Crystal; Case; Theory; Remark; Defect formation energy E_f in the +1 charge state [eV]; Defect formation energy E_f in the 0 charge state [eV]; Defect formation energy E_f in the -1 charge state [eV]
a-O₆₃.₆₄Zr₁₈.₁₈Al₁₈.₁₈; Hf incorporated on the Zr site, site average, Fermi energy at the valence band edge, μ_Hf from hcp Hf, μ_Zr from ω-Zr; DFT-r2SCAN; "the same calculation in HSE06 failed its lab check; a learned potential made the glass"; -0.31; -0.14; 3.75